First-principles data

When T1-phase NbNaO$_3$ is calculated with DFT-r2SCAN, the formation energy from the elements is -2.8 eV per atom. Experiment gives NbNaO3 (rhombic, Pbcm) a formation enthalpy of -1325 kJ/mol (298 K).
We ran DFT-PBEsol on SnPdCuAg [F$\bar{4}$3m] and found that its V/N is 16 Å^3/atom.
When Sn$_3$Au$_7$Pd$_2$ [P3m1] is calculated with DFT-PBEsol, the formation energy from the elements is -0.2 eV per atom.
When SnGeTe2 [Cm] is calculated with DFT-r2SCAN, the V/N is 31 Å^3/atom.